Calculated properties

Ag2MnSnS4 (I-4) by r2SCAN -> largest local magnetic moment (spin contribution) 4.312 μB
LiFeAl2O6 (C2/m), (010) face, film 4.2 angstroms in thickness by PBEsol (remark: not the ground state) -> largest local magnetic moment (spin contribution) 2.428 μB
AuCoF6 (P-1), sheet, 3 layers by HSE06 -> largest local magnetic moment (spin contribution) 3.175 μB
Y6CoBr10 (P-1), (001) face, film 8.4 angstroms in thickness by HISS -> largest local magnetic moment (spin contribution) 1.331 μB
FeZrBr6 (C2/m), S substituting for Br (site 2 of 2), 1 in 24 by DD-r2SCANH (remark: doubtful: the run may have ended in a false, metastable or unconverged electronic or spin state) -> largest local magnetic moment (spin contribution) 3.719 μB
NaBa2Ni3O6 (Fmmm) by AM05+U -> largest local magnetic moment (spin contribution) 0.947 μB
Ba4SrAu (P21/m), Ga_Au, 1 in every 4 substituted by r2SCAN -> largest local magnetic moment (spin contribution) 0.127 μB
tetragonal SrTiO3, vanadium dopant on a Sr site, 1 in every 8 substituted by SCAN0 (remark: doubtful: differences from other cells or methods may come from unequal k-meshes, smearings or other settings) -> largest local magnetic moment (spin contribution) 2.694 μB
Na2AcYS4 (P2/m), P substituting for S (next to 2 Ac, 3 Na and 1 Y), 1 in 16 by DD-r2SCANH (remark: doubtful: differences from other cells or methods may come from unequal k-meshes, smearings or other settings) -> largest local magnetic moment (spin contribution) 0.338 μB
Mn2FeC6N6 (P-31m) by optB88-vdW -> largest local magnetic moment (spin contribution) 4.393 μB
CrAsTe (Pca21), (100) face, film 6.3 angstroms in thickness by PBEsol -> largest local magnetic moment (spin contribution) 2.936 μB
CrAsS4 (C2/m) by HSE06 -> largest local magnetic moment (spin contribution) 3.001 μB
BeLa3CrS7 (P63) by AM05+U (remark: not the ground state) -> largest local magnetic moment (spin contribution) 3.181 μB
CaFeTaO5 (C2/c) by N12 -> largest local magnetic moment (spin contribution) 3.706 μB, optical transition energy (median) 5.061 eV
BaCuP2O7 (P-1), neutral V_O (site 6 of 7), supercell of 44 atoms by PBEsol -> largest local magnetic moment (spin contribution) 0.657 μB
Cs3MoO3F3 (R3), Cl_O, 1 in every 9 substituted by HSE06 (remark: doubtful: differences from other cells or methods may come from unequal k-meshes, smearings or other settings) -> largest local magnetic moment (spin contribution) 0.495 μB
ZrMnRh2 (P4/mmm), neutral Rh_Mn, supercell of 32 atoms by PBEsol (remark: not the ground state; doubtful: the result may have an error that comes from the set-up or the analysis) -> largest local magnetic moment (spin contribution) 3.817 μB
Ba2CN2I2 (C2/m), neutral C_I, supercell of 28 atoms by DD-r2SCANH (remark: doubtful: differences from other cells or methods may come from unequal k-meshes, smearings or other settings) -> largest local magnetic moment (spin contribution) 1.223 μB
MnAg3Se4 (I-42m) by HSE06 -> largest local magnetic moment (spin contribution) 3.857 μB
double perovskite La2FeCoO6 (R-3), (11-20) face, film 10.9 angstroms in thickness by HSE06 -> largest local magnetic moment (spin contribution) 4.066 μB
Li4IrO4 (I4/m) by TASK (remark: not the ground state) -> largest local magnetic moment (spin contribution) 1.900 μB
CuSiO3 (P21/m) by MVS (remark: not the ground state) -> largest local magnetic moment (spin contribution) 0.665 μB
K2CdN12 (C2/m), neutral V_K, supercell of 45 atoms by vdW-DF2 -> largest local magnetic moment (spin contribution) 0.053 μB
CoPd7 (Fm-3m), neutral H_i, supercell of 32 atoms by r2SCAN -> largest local magnetic moment (spin contribution) 2.397 μB
sanguite (KCuCl3) (P21/c) by HSE06 (remark: not the ground state) -> largest local magnetic moment (spin contribution) 0.628 μB
SrCu2B2O6 (I4/mcm), Ge_B, 1 in every 8 substituted by PBEsol (remark: not the ground state) -> largest local magnetic moment (spin contribution) 0.727 μB
InMnVF6 (P312) by PBEsol -> largest local magnetic moment (spin contribution) 4.322 μB
SrNi2ZnF8 (Cmmm), (010) face, film 10.5 angstroms in thickness by WC -> largest local magnetic moment (spin contribution) 1.693 μB
matlockite-type BaFI, neutral V_I, supercell of 24 atoms by r2SCAN -> largest local magnetic moment (spin contribution) 0.015 μB
DyAg2In (Fm-3m) by PBEsol -> largest local magnetic moment (spin contribution) 4.703 μB
NiO (R-3m) by PBEsol -> largest local magnetic moment (spin contribution) 1.306 μB [experimental value: ordered moment = 1.8 μB (NaCl type, rhombohedrally distorted, for Ni)]
Fe3Pt2Pd (P4/mmm), (101) surface, 10.4 Å film by PBEsol (remark: doubtful: the result may have an error that comes from the set-up or the analysis) -> largest local magnetic moment (spin contribution) 3.065 μB